1. tetragonal Mg4SeTe3 in I-42m: HSE06 computed lowest direct band-gap energy E_dir 3.103 eV
2. orthorhombic PtPd intermetallic in Pmmn: rMS-RPBEl DOS near E_F (about ±0.2 eV) 1.864 states/eV per atom, average electron speed at the Fermi level 2.775 10⁵ m/s